Simulation summary

MgZr₃C₂N₂ [R3̄m], Cu in dilute solid solution by DFT-r2SCAN -> enthalpy of dissolution per Cu atom 2.12 eV, Cu solution enthalpy at saturation 2.25 eV, change in crystal volume on incorporating a single copper impurity 6.3 Å^3, heat of solution at saturation minus that from the element 0.14 eV
TiGe₂O₆ [P4₂/mnm] by DFT-r2SCAN -> calculated density 5.50 g/cm^3, ΔE vs. competing phases 34 meV atom⁻¹, cohesive energy of the solid 5.56 eV per atom
Cu₃Sn₄I [P3̄m1] by r²SCAN+rVV10 -> formation energy 0.07 eV per atom
Mg₄Zn₂As₂Te₃ [I4̄m2] by DFT-HSE06 -> theoretical band gap E_g 1.07 eV
Ca₄Ga₇AlO₁₆ [Pm] by DFT-r2SCAN -> shear modulus 106 GPa, E 269 GPa
MgCd₂ZnO₄ [Imma] by DFT-HSE06 -> theoretical minimum vertical gap between the valence and conduction bands 1.94 eV, theoretical band gap including spin-orbit coupling 1.93 eV, calculated density 6.98 g/cm^3, ΔE vs. competing phases 85 meV atom⁻¹
Ca3AgSi3 [Imm2], (001) surface by DFT-r2SCAN -> ΔE_ads of undissociated NH₃ at the r²SCAN level -0.71 eV
Mg₃(SO₄)₂(SeO₄) [Cmcm] by DFT-r2SCAN -> bulk modulus B_0 73 GPa
CsRb₃Lu₄O₈ [R3̄m] by DFT-r2SCAN -> shear modulus 55 GPa, E 139 GPa
Mo₃C₂ [Pnma] by DFT-r2SCAN -> cell volume per atom 11.2 Å3/atom
titanium(III) sulfide [P6₃/mmc] by DFT-r2SCAN (remark: the magnetic order is undecided) -> net magnetization 0.00 μB/atom
GeSb₂Te₅ [Pnma] by r²SCAN+rVV10 -> net magnetization 0.00 μB/atom
BeAl₂SnN₄ [Pc], (010) surface by DFT-r2SCAN -> surface energy 1.69 J/m^2
TiTa2AsP6O24 [R3] by r²SCANh -> theoretical minimum vertical gap between the valence and conduction bands 2.73 eV, theoretical band gap including spin-orbit coupling 2.69 eV, calculated density 3.81 g/cm^3, ΔE vs. competing phases 15 meV atom⁻¹
Cu₂Al₂Ge [P3̄m1], (101̄1) surface by DFT-r2SCAN (remark: perhaps lowered by a distortion) -> surface energy 0.62 J/m^2
MnP-type PdSn, (001) surface by DFT-r2SCAN -> WF 4.27 eV